{"compound": "CH3C(CH)OH* dissociation to CH3C(CH)O* + H* at the (10-15) surface of ruthenium", "method": "rev-vdW-DF2", "remark": "not checked against measurements", "reaction energy (each species adsorbed separately) [eV]": -0.67}